Calculated properties

PBE0-D3(BJ)//ωB97X-D3(BJ) predicts that the gas-phase dissociative electron attachment e⁻ + SbMe2(tBu) → SbMe2 + tBu⁻ (remark: not checked against measurements) has a thermochemical reaction threshold ΔE(0 K) of 2.27 eV.

CCSD(T)//ωB97X-D3(BJ) predicts that the gas-phase ion-pair formation e⁻ + YEt2(OH) → YEt(OH)⁺ (rearranged) + C2H5⁻ + e⁻ (remark: not checked against measurements) has a thermochemical reaction threshold ΔE(0 K) of 8.32 eV.

B2GP-PLYP-D3(BJ)//ωB97X-D3(BJ) predicts that the gas-phase ion-pair formation e⁻ + SiH(NMe2) → SiH⁻ + NMe2⁺ (rearranged) + e⁻ (remark: not checked against measurements) has a thermochemical reaction threshold ΔE(0 K) of 8.66 eV.

PBE0-D3(BJ)//ωB97X-D3(BJ) gives the gas-phase dissociative electron attachment e⁻ + MgCpCl → MgCp⁻ + Cl (remark: not checked against measurements) a thermochemical reaction threshold ΔE(0 K) of 3.87 eV.

r2SCAN-D4//ωB97X-D3(BJ) gives the gas-phase dissociative ionization e⁻ + Nb(SiMe3)Cl4 → Nb(SiMe3)Cl3⁺ + Cl + 2 e⁻ (remark: not checked against measurements; a ground state's spin is unsure) a thermochemical reaction threshold ΔE(0 K) of 10.53 eV.

ωB97M-V//ωB97X-D3(BJ) gives the gas-phase dissociative ionization e⁻ + LaCl2(NMe2) → LaCl2 + NMe2⁺ (rearranged) + 2 e⁻ (remark: not checked against measurements) a thermochemical reaction threshold ΔE(0 K) of 9.54 eV.

r2SCAN-D4//ωB97X-D3(BJ) predicts that the gas-phase dissociative electron attachment e⁻ + BMe2(SiMe3) → BMe(SiMe3)⁻ + CH3 (remark: not checked against measurements) has a thermochemical reaction threshold ΔE(0 K) of 3.37 eV.

r2SCAN-D4//ωB97X-D3(BJ) gives the gas-phase dissociative ionization e⁻ + Zr(OMe)4(SMe2) → Zr(OMe)4 + Me2S⁺ + 2 e⁻ (remark: not checked against measurements) a thermochemical reaction threshold ΔE(0 K) of 8.79 eV.

r2SCAN-D4//ωB97X-D3(BJ) gives the gas-phase ion-pair formation e⁻ + NbO(OH)(OiPr)2 → Nb(OH)(OiPr)2⁺ + O⁻ + e⁻ (remark: not checked against measurements) a thermochemical reaction threshold ΔE(0 K) of 11.97 eV.

ωB97M-V//ωB97X-D3(BJ) predicts that the gas-phase DEA channel AsCl₂(NiPr₂) + e⁻ → AsCl₂⁻ + NiPr₂ (remark: not checked against measurements; a ground state's spin is unsure) has a thermochemical reaction threshold ΔE(0 K) of 0.78 eV.

ωB97M-V//ωB97X-D3(BJ) gives the reaction ScCl₃(py)(g) + e⁻ → ScCl₂(py)(g) + Cl⁻(g) (py: pyridine) (remark: not checked against measurements) a thermochemical reaction threshold ΔE(0 K) of 1.61 eV.

B2GP-PLYP-D3(BJ)//ωB97X-D3(BJ) predicts that the gas-phase dissociative electron attachment e⁻ + CoCp(NCMe) → Co(NCMe)⁻ (as loosely held pieces) + Cp (NCMe: acetonitrile) (remark: not checked against measurements; a ground state's spin is unsure; spin-contaminated) has a thermochemical reaction threshold ΔE(0 K) of 2.60 eV.

B2GP-PLYP-D3(BJ)//ωB97X-D3(BJ) predicts that the gas-phase dissociative ionization e⁻ + Sn(Me-amd)2 → Sn(Me-amd)⁺ + Me-amd + 2 e⁻ (Me-amd: N,N'-dimethylacetamidinato) (remark: not checked against measurements) has a thermochemical reaction threshold ΔE(0 K) of 8.86 eV.

CCSD(T)//ωB97X-D3(BJ) predicts that the gas-phase ion-pair formation e⁻ + GeH(NMe2)2 → GeH(NMe2)⁻ + NMe2⁺ (rearranged) + e⁻ (remark: not checked against measurements) has a thermochemical reaction threshold ΔE(0 K) of 6.78 eV.

r2SCAN-D4//ωB97X-D3(BJ) gives the gas-phase dissociative ionization e⁻ + CoCp(C2Me2)(CO) → CoCp(C2Me2) + CO⁺ + 2 e⁻ (C2Me2: 2-butyne) (remark: not checked against measurements; the double hybrid and the other functionals disagree; a ground state's spin is unsure) a thermochemical reaction threshold ΔE(0 K) of 15.27 eV.

r2SCAN-D4//ωB97X-D3(BJ) gives the gas-phase dissociative ionization e⁻ + Mo(NtBu)(NMe2)2 → Mo(NtBu)(NMe2) + NMe2⁺ (rearranged) + 2 e⁻ (remark: not checked against measurements; a ground state's spin is unsure) a thermochemical reaction threshold ΔE(0 K) of 8.84 eV.